{"formula": "otherwise clean Si(001)-2×1 with an in-plane strain of −3.0%", "case": "reaction BH2* → BH* + H* (decomposition of an adsorbed fragment; the group's H moves to a surface Si atom that is three or more bonds from its site, and its B atom bonds to a surface Si atom that is two bonds from its site) at the two atoms of one dimer (Si-BH2 and Si-H), surface cell area 2.22 nm²", "xc": "r2SCAN+rVV10", "remark": "the surface rearranged as it relaxed", "d(H–Si) at the TS (bond formed) [Å]": 1.65, "d(B–Si) at the TS (bond formed) [Å]": 3.56, "transition-state interatomic distance of the B–H bond broken in the reaction [Å]": 1.91, "lower limit of the transition-state imaginary frequency [cm-1]": 724}
{"formula": "bulk NiO", "sg": "Fm-3m", "case": "etch reaction NiO(s) + 2 HCOOH(g) → Ni(HCOO)2(g) + H2O(g)", "xc": "RPBE//r2SCAN+rVV10", "remark": "only r2SCAN+rVV10 has a lab check's verdict; another spin state is close in energy", "ΔE_overall per atom removed [eV]": 0.43}
{"formula": "AlMe2Cl adsorbed on a free monolayer of MoSe2", "case": "associative (non-dissociative) adsorption at 0.66 nm⁻²", "xc": "ωB97M-V//r2SCAN+rVV10", "remark": "not checked against measurements; counts from the monomer, though the vapour can be largely dimers", "binding energy to the surface (negative if bound) [eV]": -0.66}
{"formula": "a free-standing (011) film of 4 cation layers cut from polar orthorhombic (Pca21) ZrO2", "case": "polar axis c, with 3 H2O taken up on each face and 1 × (H⁺ taken off on the positive face and H⁺ added on the negative face) per 38 Å² cell", "xc": "r2SCAN+rVV10", "remark": "not checked against measurements", "longitudinal surface stress along the 5.27 Å edge of the surface cell (negative if compressive) [N/m]": -0.65, "τ_⊥ (surface stress normal to the 5.27 Å cell edge, tension positive) [N/m]": 0.90, "absolute shear surface stress along the 5.27 Å lattice vector [N/m]": 0.14}
{"formula": "fluorine interstitial defect in amorphous In-Ga-Zn oxide of metal composition In:Ga:Zn = 2:1:2", "case": "site where it relaxes to a fluoride ion in the -1 charge state, d(F–Zn) = 2.07 Å, d(F–In) = 2.12, 2.48 Å, E_F = E_C, μ_F = ½E(F₂)", "xc": "DD-PBE0", "remark": "a learned potential made the glass; not checked against measurements; one site in one model", "defect formation energy, q = -1 [eV]": -3.36}
{"formula": "polar orthorhombic (Pca21) ZrO2 with Al on 6.25% of the cation sites, Ce on 3.12% of the cation sites and compensating vacancies on 1.56% of the O sites", "case": "stress-free, one quasi-random Zr29Al2CeO63 cell", "xc": "DFT-PBEsol", "remark": "not checked against measurements", "bulk modulus (Voigt–Reuss–Hill average) [GPa]": 195, "isotropic aggregate shear modulus, (G_V + G_R)/2 [GPa]": 88}
{"formula": "the gas-phase protolysis SiH2I2 + HI → SiHI3 + H2", "xc": "CCSD(T)//ωB97X-D3(BJ)", "Δ_rH(298 K) [kJ/mol]": -63.3}
{"formula": "Rh", "sg": "Fm-3m, cubic", "case": "freestanding 1.32-nm-thick (111)-oriented thin film, at 300 K, for charge transport in the [10-1] direction in a slab of 6 atomic planes", "xc": "DFT-r2SCAN", "remark": "not checked against measurements; magnetic here, unlike the bulk, perhaps spuriously; functionals differ widely on its moments", "ballistic conductance per unit width at E − E_F = -0.2 eV [G₀/nm]": 33.3, "ballistic conductance per unit width at E − E_F = -0.1 eV [G₀/nm]": 32.3, "ballistic conductance per unit width at E − E_F = +0.1 eV [G₀/nm]": 30.7, "ballistic conductance per unit width at E − E_F = +0.2 eV [G₀/nm]": 31.3}